Computed values

Calculations on Sc<sub>2</sub>GeSe in R-3m, No. 166 (using the Sc<sub>2</sub>GeS cell parameters) with HSE06 hybrid DFT yield a near-Fermi-level density of states (DOS, window half-width ≈ 0.2 eV) of 0.142 states/eV per atom.
Calculations on Ti<sub>3</sub>RuCN<sub>3</sub> in P4mm, No. 99 with DFT (PBEsol) yield a near-Fermi-level density of states (DOS, window half-width ≈ 0.2 eV) of 0.453 states/eV per atom.
With HSE06 hybrid DFT, we obtain for BaPdRhGe<sub>2</sub> in I-4m2, No. 119 a near-Fermi-level density of states (DOS, window half-width ≈ 0.2 eV) of 0.490 states/eV per atom.
With DFT (PBEsol), we obtain for Ta<sub>2</sub>Nb<sub>7</sub> in C2/m, No. 12 (biaxially strained by -2% in the (100) plane) a near-Fermi-level density of states (DOS, window half-width ≈ 0.2 eV) of 1.433 states/eV per atom, a strain energy E<sub>s</sub> of 7.231 meV atom⁻¹ and an average of the two in-plane principal stresses (tension taken as positive) of -3.152 GPa.
Calculations on CuSn<sub>2</sub>Sb in R-3m, No. 166 (using the AuSn<sub>2</sub>Sb cell parameters) with DFT-LDA yield a near-Fermi-level density of states (DOS, window half-width ≈ 0.2 eV) of 0.514 states/eV per atom and a mean Fermi velocity ⟨v<sub>F</sub>⟩ of 8.866 10⁵ m/s.
With r2SCAN meta-GGA, we obtain for TaV<sub>2</sub> in I4/mmm, No. 139 (using the ZrV<sub>2</sub> cell parameters) a near-Fermi-level density of states (DOS, window half-width ≈ 0.2 eV) of 1.644 states/eV per atom, a mean Fermi velocity ⟨v<sub>F</sub>⟩ of 3.148 10⁵ m/s, a direction-averaged Drude plasma frequency of 5.483 eV, an ω<sub>p</sub> (basal plane) of 6.018 eV, an intraband plasma frequency ω<sub>p</sub> (E ∥ c) of 4.212 eV and a ⟨ρλ⟩ (orientational average) of 5.793 10⁻¹⁶ Ω m².
Calculations on SnGe<sub>2</sub>C in R3m, No. 160 with r2SCAN meta-GGA yield a near-Fermi-level density of states (DOS, window half-width ≈ 0.2 eV) of 0.043 states/eV per atom.
With SCAN+rVV10, we obtain for Zn<sub>2</sub>Al in Cmmm, No. 65 (using the Ag<sub>2</sub>Al cell parameters) (remark: doubtful: it relaxed to a cell whose proportions differ from the given one's by over 8%) a near-Fermi-level density of states (DOS, window half-width ≈ 0.2 eV) of 0.332 states/eV per atom.
With r2SCAN meta-GGA, we obtain for RuRhZnSn in F-43m, No. 216 a near-Fermi-level density of states (DOS, window half-width ≈ 0.2 eV) of 0.286 states/eV per atom and a mean Fermi velocity ⟨v<sub>F</sub>⟩ of 7.894 10⁵ m/s.
With HSE06 hybrid DFT, we obtain for Hf<sub>2</sub>CCd in R3m, No. 160 (using the Hf<sub>2</sub>CSn cell parameters) a near-Fermi-level density of states (DOS, window half-width ≈ 0.2 eV) of 0.441 states/eV per atom and a mean Fermi velocity ⟨v<sub>F</sub>⟩ of 4.708 10⁵ m/s.
With HSE06 hybrid DFT, we obtain for Sn<sub>3</sub>Si<sub>4</sub>C<sub>3</sub> in R3m, No. 160 (biaxially strained by +1% in the (0001) plane) (remark: doubtful) a near-Fermi-level density of states (DOS, window half-width ≈ 0.2 eV) of 0.076 states/eV per atom.
Calculations on La<sub>2</sub>MgZnN in P4/mmm, No. 123 (under 4.5 GPa pressure) with DFT (PBEsol) yield a near-Fermi-level density of states (DOS, window half-width ≈ 0.2 eV) of 0.681 states/eV per atom.
With r2SCAN+SOC, we obtain for W6GeSi in Pm-3 a near-Fermi-level density of states (DOS, window half-width ≈ 0.2 eV) of 0.432 states/eV per atom.
With DFT-LDA, we obtain for CaPdAlSi<sub>2</sub> in I-4m2, No. 119 a near-Fermi-level density of states (DOS, window half-width ≈ 0.2 eV) of 0.223 states/eV per atom.
Calculations on Mo2NbSb in P42/mmc with optB88-vdW yield a near-Fermi-level density of states (DOS, window half-width ≈ 0.2 eV) of 0.541 states/eV per atom.
Calculations on Ta<sub>2</sub>NbPt in Fm-3m, No. 225 with r2SCAN meta-GGA yield a near-Fermi-level density of states (DOS, window half-width ≈ 0.2 eV) of 0.926 states/eV per atom, a mean Fermi velocity ⟨v<sub>F</sub>⟩ of 3.547 10⁵ m/s, a direction-averaged Drude plasma frequency of 4.936 eV and a ⟨ρλ⟩ (orientational average) of 8.583 10⁻¹⁶ Ω m².
Calculations on Ta<sub>5</sub>V<sub>2</sub> in R-3m, No. 166 with r2SCAN meta-GGA yield a near-Fermi-level density of states (DOS, window half-width ≈ 0.2 eV) of 1.434 states/eV per atom.
Calculations on NaAlSi in P4/nmm, No. 129 with WC yield a near-Fermi-level density of states (DOS, window half-width ≈ 0.2 eV) of 0.157 states/eV per atom.
Calculations on TiMo<sub>2</sub>Ru in Immm, No. 71 with optB88-vdW yield a near-Fermi-level density of states (DOS, window half-width ≈ 0.2 eV) of 0.685 states/eV per atom and a mean Fermi velocity ⟨v<sub>F</sub>⟩ of 5.482 10⁵ m/s.
Calculations on L12 CrNi<sub>3</sub> (uniaxial [001] strain of +2%, laterally clamped) with AM05+SOC yield a near-Fermi-level density of states (DOS, window half-width ≈ 0.2 eV) of 1.246 states/eV per atom, a maximum atom-resolved spin moment of 2.184 μ_B and a magnitude of the largest atomic orbital magnetic moment of 0.017 μ_B.
Calculations on Mn<sub>3</sub>ZnS<sub>2</sub>Te<sub>2</sub> in R3m, No. 160 (using the Cd<sub>3</sub>ZnS<sub>2</sub>Te<sub>2</sub> cell parameters) with DFT (PBEsol) yield a near-Fermi-level density of states (DOS, window half-width ≈ 0.2 eV) of 0.388 states/eV per atom, a spin polarization ratio near the Fermi energy of -79.27 % and a maximum atom-resolved spin moment of 4.451 μ_B.
With DFT (PBEsol), we obtain for LaNiSi2 in R3m (on the lattice of SrNiSi2) a near-Fermi-level density of states (DOS, window half-width ≈ 0.2 eV) of 0.574 states/eV per atom, a mean Fermi velocity ⟨v<sub>F</sub>⟩ of 3.520 10⁵ m/s, a direction-averaged Drude plasma frequency of 3.512 eV, an ω<sub>p</sub> (basal plane) of 3.799 eV, an intraband plasma frequency ω<sub>p</sub> (E ∥ c) of 2.853 eV and a ⟨ρλ⟩ (orientational average) of 17.74 10⁻¹⁶ Ω m².
With OFR2, we obtain for AgRu<sub>7</sub> in P4/mmm, No. 123 a near-Fermi-level density of states (DOS, window half-width ≈ 0.2 eV) of 1.022 states/eV per atom.
With r2SCAN meta-GGA, we obtain for Au<sub>4</sub>AgIn in C2/m, No. 12 a near-Fermi-level density of states (DOS, window half-width ≈ 0.2 eV) of 0.291 states/eV per atom.